Crystal & Space group & Case & Theory & Remark & Result & measured \\
\hline
Rh2AuIn & P4/mmm & - & r2SCAN meta-GGA & - & formation energy per atom -0.2 eV/atom & - \\
francium rubidium bromide FrRb₂Br₃ & P3̄m1 & - & HSE06 hybrid DFT & - & a-axis length 5.045 angstrom; c-axis length 12.43 angstrom; density 3.841 g cm⁻³; mean distance to the closest neighbouring atom 3.545 angstrom; shortest interatomic distance d_min 3.513 angstrom & - \\
TiAl (titanium aluminide) & Pmma & molybdenum incorporated on the titanium sublattice (next to 6 Al and 6 Ti), on 1 of 16 sublattice sites & HSE06 hybrid DFT & - & substitution energy 0.1 eV & - \\
BaSrPd2Ga2 & P-3m1 & neutral Ga vacancy, 24-atom cell & r2SCAN meta-GGA & - & N(E) within ~0.4 eV of EF 0.638 states/eV per atom & - \\
beta-aluminum titanate & Cmcm & arsenic incorporated on the aluminum sublattice, on 1 of 12 sublattice sites & PBE0 & - & computed largest gap near EF 3.467 eV; computed energy of the lowest unoccupied state relative to the highest occupied state 3.467 eV & - \\
Ti₂Cu₃Al intermetallic & Cmmm & - & r2SCAN meta-GGA & - & net spin moment 0.3 μ_B/atom & - \\
thenardite-type cadmium orthosilicate & - & - & HSE06 hybrid DFT & - & volume 13 A^3/atom & - \\
AlSn₄ intermetallic & - & (001)-oriented film, thickness ≈ 13 Å, Ge substituted for the outermost Sn & DFT (PBEsol) & - & E_vac − EF 4.3 eV & - \\
Mg2InN & P63/mmc & - & r2SCAN meta-GGA & - & volume 17 A^3/atom & - \\
scheelite-type barium molybdate & - & cobalt incorporated on the molybdenum sublattice, on 1 of 4 sublattice sites & HSE06 hybrid DFT & - & computed largest gap near EF 2.203 eV; computed energy of the lowest unoccupied state relative to the highest occupied state 2.203 eV; total spin magnetic moment of the cell 3 Bohr magnetons; maximum site-projected spin moment 1.849 Bohr magnetons & undoped BaMoO4 (scheelite, I41/a): optical gap = 4.3 eV (powder, solid-state synthesis at 900 C, crystallite size 154 nm, UV-Vis absorption) \\
FNaNiO₄S & C2/c & calcium incorporated on the sodium sublattice, on 1 of 4 sublattice sites & r2SCAN+rVV10 & not the ground state; doubtful: it includes the strain energy of another functional's geometry & substitution energy -1.4 eV & - \\
Ti₂CoCu intermetallic & Fm3̄m & cadmium incorporated on the copper sublattice, on 1 of 8 sublattice sites & PET-OMat-S (machine-learned potential) & - & substitution energy 1.1 eV & - \\
Ru₂Al₃ intermetallic & I4/mmm & tantalum incorporated on the ruthenium sublattice, on 1 of 10 sublattice sites & r2SCAN+SOC & doubtful: it includes the strain energy of another functional's geometry & substitution energy 1.9 eV & - \\
Y2PdAg & Fm-3m & Au substituting for Ag, 1 in 8 & r2SCAN meta-GGA & - & N(E) within ~0.4 eV of EF 0.642 states/eV per atom & - \\
Pb5S2Te3 & R-3m & Sb substituting for Pb (site 1 of 3), 1 in 20 & DFT (PBEsol) & - & computed largest gap near EF 0.364 eV; computed energy of the lowest unoccupied state relative to the highest occupied state 0.000 eV & - \\
Co₃NiCu₃ intermetallic & Imm2 & (010)-oriented surface, film thickness 5.2 Å & DFT (PBEsol) & - & E_surf 2.4 J/m² & - \\
thortveitite-type scandium pyrogermanate & C2/m & tin incorporated on the scandium sublattice, on 1 of 6 sublattice sites & SOGGA11 & - & total spin magnetic moment of the cell 0.990 Bohr magnetons; maximum site-projected spin moment 0.364 Bohr magnetons & - \\
PtNiCu₃ intermetallic & Imm2 & (010)-oriented surface, film thickness 5.3 Å & DFT (PBEsol) & - & E_surf 2.1 J/m² & - \\
BaMnO₈S₂ & R3̄ & hydrogen incorporated on the oxygen sublattice (3-fold site), on 1 of 32 sublattice sites & r2SCAN+rVV10 & - & total spin magnetic moment of the cell 19 Bohr magnetons; maximum site-projected spin moment 4.449 Bohr magnetons & - \\
magnesium zinc selenide MgZnSe₂ & Pmc2₁ & (010)-oriented surface, film thickness 21.3 Å & HSEsol & doubtful: it includes the strain energy of another functional's geometry & E_surf 0.5 J/m² & - \\
full-Heusler AuBiSr₂ & - & (110)-oriented surface, film thickness 5.6 Å & HSE12s & - & computed band-gap energy 0.5 eV & - \\
MgTm intermetallic & Pm3̄m & (110)-oriented surface, film thickness 5.4 Å & r2SCAN meta-GGA & - & net spin moment 0.7 μ_B/atom & - \\
MoReS4 & - & neutral Mo vacancy (site 1 of 2) in a sheet, 36-atom cell & HSE06 hybrid DFT & doubtful: a missing or small moment may come from starting with too little spin, or none & computed energy of the lowest unoccupied state relative to the highest occupied state 0.000 eV & - \\
NbW₃Mo₈ intermetallic & Cmmm & - & HSE06 hybrid DFT & - & N(E) within ~0.4 eV of EF 0.418 states/eV per atom; GH 139.7 GPa; modulus of elasticity (Hill average) 361.0 GPa; Poisson's ratio (Voigt–Reuss–Hill average) 0.292 & - \\
Sc7SnGeTe2 & Cm & - & PET-OMat-S (machine-learned potential) & - & formation energy per atom -0.8 eV/atom & - \\
cesium iridium fluoride Cs₃IrF₆ & C2/m & neutral cesium vacancy (9-fold site), cell size N_atoms = 30 & r2SCAN+D3(BJ)-ATM & doubtful: differences from other cells or methods may come from unequal k-meshes, smearings or other settings & maximum site-projected spin moment 0.309 Bohr magnetons & - \\
calcium yttrium selenide Ca₄YSe₅ & I4/m & (100)-oriented surface, film thickness 9.2 Å & HSE06 hybrid DFT & doubtful & E_vac − EF 2.1 eV & - \\
Cd2SnSiO6 & R3 & neutral Cd-on-Sn antisite, 40-atom cell, from the pure elements & r2SCAN meta-GGA & - & formation energy 4.8 eV & - \\
Ti₆RhNi₅ intermetallic & C2/m & - & r2SCAN meta-GGA & - & N(E) within ~0.4 eV of EF 1.048 states/eV per atom & - \\
Si5GeSn4 & Imm2 & - & HISS & - & computed largest gap near EF 0.749 eV; computed energy of the lowest unoccupied state relative to the highest occupied state 0.749 eV & - \\
HfZrW4 & F-43m & - & r2SCAN meta-GGA & - & volume 18 A^3/atom & - \\
HfZrMoZn intermetallic & P4mm & (110)-oriented surface, film thickness 7.1 Å & MACE-MPA-0 (machine-learned potential) & - & E_surf 1.8 J/m² & - \\